Computed values

| Formula | Space group | System | Method | Result |
|---|---|---|---|---|
| HfTi₂VSi₄ | Pmmm, No. 47 | - | optB86b-vdW | D(E) averaged from about 0.2 eV below to about 0.2 eV above EF 0.594 states/eV per atom |
| rock-salt HfC | Fm3̄m, No. 225 | - | GGA-PBE | D(E) averaged from about 0.2 eV below to about 0.2 eV above EF 0.140 states/eV per atom; directionally averaged bare plasma frequency 3.550 eV; directionally averaged resistivity–mean free path product 27.28 10⁻¹⁶ Ω m² |
| NbMoN₂ | P3̄m1, No. 164 | (0001) in-plane biaxial strain of +3% | GGA-PBEsol | D(E) averaged from about 0.2 eV below to about 0.2 eV above EF 0.488 states/eV per atom; strain energy 36.47 meV atom⁻¹; average in-plane stress (σxx + σyy)/2 (tensile > 0) 18.91 GPa |
| Ti₃HfCN₃ | Amm2, No. 38 | (100) in-plane biaxial strain of +1.5% | WC | D(E) averaged from about 0.2 eV below to about 0.2 eV above EF 0.377 states/eV per atom |